First-principles data

* InNi2CoSb in P-6m2, hexagonal, Hg replacing In (HgIn), 1 in 6: MS-PBEl spin polarization near the Fermi level -15.34 %, maximum atom-resolved spin moment 0.551 μB
* BiGd in Fm-3m, cubic: MS-B86bl (remark: doubtful) spin polarization near the Fermi level 22.55 %
* CoHf2N2 (0 0 1) surface in I4/mmm, tetragonal, 5.8 Å film: rMS-RPBEl (remark: doubtful) spin polarization near the Fermi level 87.71 %
* CoFe in Pm-3m: GGA-PBEsol spin polarization near the Fermi level -66.19 %, maximum atom-resolved spin moment 2.692 μB [measured: ordered moment 2.9 μB (for Fe)]
* delafossite CoPdO2, Nb replacing Co (NbCo), 25% Nb: r²SCAN spin polarization near the Fermi level 39.32 %, total magnetization of the cell 2.251 μB, maximum atom-resolved spin moment 0.359 μB
* SnVS4 (1 1 0) surface in Imma, orthorhombic, 9.8 Å film: DFT-LDA (remark: doubtful) spin polarization near the Fermi level 57.96 %
* FeCoTe4 in P2/m, sheet, 1 layer: r²SCAN (remark: doubtful) spin polarization near the Fermi level -21.90 %
* Ga5CuCo4 (1 1 0) surface in P4/mmm, tetragonal, 8.0 Å film: HSE (remark: doubtful) spin polarization near the Fermi level -0.46 %